Calculated properties

formula & space group & system & method & remark & result \\
\hline
gaseous Sc(PH2)Br2 & - & - & ωB97X-D3(BJ) & - & dipole moment 0.71 D \\
interstitial O near the interface of amorphous HfO2 on amorphous InGaZnO4 & - & 1.1 Å into the amorphous HfO2 from interface 2, bonded to 1 Hf + 1 O + 1 Zn at charge +2, bonded to 3 Hf at charge -2 & HSE06 & one site in one model; a metastable level; the glass itself may hold the carrier; its depth differs with its charge; this method missed its lab check & transition level above valence band of amorphous InGaZnO4 (+1/0) 0.78 eV; transition level below conduction band of amorphous InGaZnO4 (+1/0) 1.85 eV; transition level above valence band of amorphous HfO2 (+1/0) 0.28 eV; transition level below conduction band of amorphous HfO2 (+1/0) 5.28 eV \\
hydroxylated m-HfO$_2$($\bar{1}$11) with 2.3 terminal OH, 2.3 bridging OH and 2.3 H$_2$O per nm² & - & F atom (in C4F5; bonded to C; F-C 1.31 Å; one of 2 alike) of reacted hexafluorobutadiene (split into F (on Hf) and C4F5 (on O)), adsorbed at an areal density of 0.76/nm² & r²SCAN ΔSCF on r²SCAN+rVV10 geometries & its lab check passed, but had no case like this; other products may be lower & core-level F 1s binding energy (from the vacuum level of the adsorbate-free surface, calibrated to one measured line) 693.00 eV \\
interstitial H in amorphous SnO2 & - & Fermi level at the conduction band minimum, against ½H2 & DD-PBE0 & a learned potential made the glass; the activation energy is too high, to judge by measurements on In-Ga-Zn oxides & standard deviation over samples of the lowest formation energy plus long-range migration barrier (charge +1) 0.16 eV \\
Si(111) whose top-layer Si atoms each carry one Cl & - & etch step F(g) → F (on the site's own Si), with none of the surface's bonds parted (the first reaction of F• near the Si-Si back bond of (*Si)3SiCl), 1.15 nm² surface cell & rev-vdW-DF2//r²SCAN+rVV10 & not checked against measurements; its electronic state is in doubt & reaction energy (from the separated reactants to the product) -3.24 eV \\
amorphous HfO2 on amorphous Al2O3 & - & Al atom (bonded to 3 O at 1.76 to 1.80 Å and 1 Al at 2.72 Å; 1.6 Å from the defect's centre; 3.1 Å into the amorphous Al2O3 from the interface) at an O vacancy (charge 0; 3.1 Å into the amorphous Al2O3 from the interface) in a stack & PBEsol ΔSCF on HSE06 geometries & atoms' shifts narrowly missed their lab check; one small model of the interface; the frozen core made Al's shifts 12% off in test molecules & core-level Al 2p binding-energy shift (relative to the same atom without the defect) -0.44 eV; initial-state part of the Al 2p shift (relative to the same atom without the defect) 0.04 eV; final-state (screening) part of the Al 2p shift (relative to the same atom without the defect) -0.48 eV \\
cubic Y2O3 & Ia-3 & Hf on Y's site next to N on O's site, charge -1, spin 1/2, on the Y site with 6 O at a mean 2.28 Å, about C1 symmetry, nucleus: Y with 6 O at 2.25 to 2.38 Å, 3.8 Å from the atom with the most spin & HSE06 & hardly checked against measurements for such a metal; the orbital term is left out, and may be large; the isotropic part lacks core polarization & isotropic ⁸⁹Y hyperfine coupling a -22.1 MHz; axial ⁸⁹Y hyperfine coupling b (A∥ = a + 2b) -2.61 MHz \\
magnesium monoxide & Fm$\bar{3}$m & N-B pair (N$_\text{O}$–B$_\text{Mg}$), charge -2, atom: N with 1 B at 1.34 Å and 5 Mg at 2.07 to 2.18 Å, part of the defect & r2SCAN & - & Bader charge of N (ground state) -2.39 e \\